tetragonal La5CS4 (space group I4/m), (110) face, 12.9 Å thick layer by vdW-DF2 (remark: doubtful: it includes the strain energy of another functional's geometry) -> γ_surf 0.81 J/m^2
monoclinic MgIn2 (space group C2/c), (001) face, 13.7 Å thick layer by HSE06 (remark: doubtful: it includes the strain energy of another functional's geometry) -> γ_surf 0.60 J/m^2
tetragonal ZrTiZnGa (space group I-4m2), (100) face, 6.2 Å thick layer by HISS+SOC (remark: doubtful: it includes the strain energy of another functional's geometry) -> γ_surf 1.81 J/m^2
cubic MgPtAs (space group F-43m), (110) face, 12.8 Å thick layer by PET-OMat-S (machine-learned potential) -> γ_surf 0.79 J/m^2
tetragonal TiNb2Si2 (space group P4/mbm), (101) face, 9.2 Å thick layer by vdW-DF2 (remark: doubtful: it includes the strain energy of another functional's geometry) -> γ_surf 2.09 J/m^2
tetragonal GeP (space group I4mm), (110) surface, 5.0 Å film by r2SCAN -> γ_surf 0.50 J/m^2
rhombohedral Sc4Ag2CuAl (space group R-3m), (11-20) face, 7.1 Å thick layer by r2SCAN -> γ_surf 1.32 J/m^2
hexagonal Au2Sb (space group P6_3/mmc), (0001) face, 12.8 Å thick layer by PBEsol -> γ_surf 1.25 J/m^2
orthorhombic UTcC2 (space group Pnma), (001) face, 11.0 Å thick layer by r2SCAN -> γ_surf 2.71 J/m^2
Sr7Ca3 (space group P-1), (001) surface, 10.2 Å film by PET-MAD-S 1.6 (machine-learned potential) -> γ_surf 0.48 J/m^2
rhombohedral InGaAl3P5 (space group R3m), (11-20) face, 3.9 Å thick layer by r2SCAN -> γ_surf 0.72 J/m^2
rhombohedral BaPdGe2 (space group R-3m), (11-20) face, 12.8 Å thick layer by LDA (remark: doubtful: it includes the strain energy of another functional's geometry) -> γ_surf 0.91 J/m^2
BaMo3Se3 (space group P63/m), (10-10) surface, 7.7 Å film by HISS (remark: doubtful: it includes the strain energy of another functional's geometry) -> γ_surf 0.36 J/m^2
orthorhombic ZnGeO3 (space group Pnma), (100) face, 10.1 Å thick layer by r2SCAN -> γ_surf 1.21 J/m^2
monoclinic Fe2Co3Pt4 (space group C2/m), (001) face, 7.5 Å thick layer by PBEsol -> γ_surf 2.68 J/m^2
MnP-type PtGe (space group Pnma), (110) surface, 6.2 Å film by WC (remark: doubtful: it includes the strain energy of another functional's geometry) -> γ_surf 1.52 J/m^2